Computed values

* trigonal NaSrLaF6 (P3), neutral H at an interstitial site (H_i), relative to the pure elements, supercell of 27 atoms: PBEsol formation energy 2.62 eV
* cubic Ta6PtSn (Pm-3), neutral vacancy on the Pt sublattice (V_Pt), 32-atom simulation cell: HSE06 density of states within about 0.4 eV of the Fermi level 0.826 states/eV per atom
* SnGeSi2O8 (P-4), H substituting for O (next to 1 Si), 1 in 16: TASK calculated gap between filled and empty levels 2.037 eV
* tetragonal MgCd2Hg2Se5 (I-4m2): WC bulk modulus 51 GPa
* orthorhombic ZnTeO3 (Pnma): rev-vdW-DF2 (remark: doubtful: it includes the strain energy of another functional's geometry) formation energy -1.30 eV per atom; vs measured: ZnTeO3 (Pbca): formation enthalpy -1.487 eV/atom (crystalline)
* VNICl3, S substituting for Cl (site 3 of 3) in a sheet, 8.33% S: PBEsol (remark: doubtful) electron affinity 6.16 eV
* HfSHBr, Nb substituting for Hf (Nb_Hf) in a sheet, 1 in every 9 substituted: TASK (remark: doubtful) work function 5.24 eV
* (110) cubic ZrRhAs surface (F-43m), 8.5 Å thick layer: WC ionization energy 3.80 eV
* (110) tetragonal Ba2Se3 surface (I41md), 6.4 Å thick layer: HSE06 electron affinity 2.56 eV
* RbK2I3 (P-3m1), (10-10) surface, 13.1 Å film: WC calculated smallest direct gap 2.959 eV
* (100) orthorhombic Ta2WMn surface (Pmma), 8.9 Å thick layer: r2SCAN mean distance to the nearest neighbour 2.641 Å, distance between the film's outermost nuclei 6.726 Å, shortest distance between two atoms 2.543 Å
* Zr5C3Sn2 (C2/m), B substituting for C (site 2 of 2), 1 in 9: r2SCAN (remark: doubtful) substitution energy 0.93 eV
* K4ThO4 (C2/m), neutral O interstitial, 27-atom cell: r2SCAN+rVV10 net spin moment of the cell 2 μB, largest spin moment on one atom 0.922 μB
* cubic Pd3Cd (Pm-3m): r2SCAN volume 16.0 Å³ per atom
* tetragonal Sc2VInN (P4/mmm): HSE06 density of states within about 0.4 eV of the Fermi level 0.320 states/eV per atom, spin polarisation near the Fermi level 44.76 %, largest spin moment on one atom 1.986 μB
* trigonal Bi5SbS4Te5 (P3m1), As substituting for S (As_S) (site 1 of 4), 1 in every 12 substituted: PET-OMat-S+D3(BJ) (machine-learned potential) substitution energy 0.98 eV
* rhombohedral BaCaCuAl (R3m), neutral vacancy on the Cu sublattice (V_Cu), relative to the pure elements, supercell of 28 atoms: HSE06 (remark: doubtful: it includes the strain energy of another functional's geometry) formation energy 1.00 eV
* YPt3As (I4mm), (100) surface, 10.0 Å film: HSE06 (remark: doubtful: it includes the strain energy of another functional's geometry) surface energy 1.50 J/m²
* (110) tetragonal Ru4PdSi5 surface (P4/mmm), 8.3 Å thick layer: rMS-RPBEl density of states within about 0.2 eV of the Fermi level 0.398 states/eV per atom
* (11-20) rhombohedral BaNiSn2 surface (R-3m), 4.3 Å thick layer: HSE06 density of states within about 0.2 eV of the Fermi level 0.377 states/eV per atom
* GaAl5N4P2 (Cm), neutral Al-on-P antisite (site 2 of 2), 24-atom cell: DD-r2SCANH (remark: doubtful) net spin moment of the cell 0.500 μB, largest spin moment on one atom 0.096 μB
* (11-20) rhombohedral SrMgPd2 surface (R-3m), 13.5 Å thick layer: LDA work function 3.28 eV
* Be2Nb3 (P4/mbm), Mo substituting for Nb (12-fold site), 1 in 18: r2SCAN substitution energy -0.30 eV
* hexagonal Mg3Pt3Al2 (P63/mcm), neutral Pt self-interstitial (Pt_i), relative to the pure elements, supercell of 32 atoms: PBEsol formation energy 0.27 eV
* cubic U3Bi4 (I-43d), Sn substituting for Bi (Sn_Bi), 12.5% Sn substitution: MGGAC density of states within about 0.4 eV of the Fermi level 0.733 states/eV per atom, spin polarisation near the Fermi level 21.30 %, net spin moment of the cell 15.69 μB, largest spin moment on one atom 2.622 μB
* Y2ScAu (Imm2), (010) surface, 7.6 Å film: PBEsol density of states within about 0.2 eV of the Fermi level 1.713 states/eV per atom
* hexagonal KHBr2 (P63/mmc), neutral vacancy on the H sublattice (V_H), 32-atom simulation cell: HSE06 mean outward shift of the defect site's first shell of neighbours -0.277 Å, largest shift of a host atom 0.277 Å
* (100) tetragonal BaRuIrAs2 surface (I-4m2), 4.1 Å thick layer: HISS (remark: doubtful: it includes the strain energy of another functional's geometry) surface energy 1.26 J/m²
* (100) tetragonal YScGa surface (P4/nmm), 10.6 Å thick layer: HSE06 density of states within about 0.2 eV of the Fermi level 0.974 states/eV per atom
* (110) tetragonal RuPt5Pd4 surface (P4/mmm), 3.9 Å thick layer: HSE06 calculated band gap 0.00 eV
* IrSnSe4 (C2/m), sheet, 4 layers: optB86b-vdW density of states within about 0.2 eV of the Fermi level 0.608 states/eV per atom
* orthorhombic TaNb2AsP2 (Imm2), neutral vacancy on the Ta sublattice (V_Ta) (next to 6 P), 48-atom simulation cell: PBEsol calculated gap between filled and empty levels 0.000 eV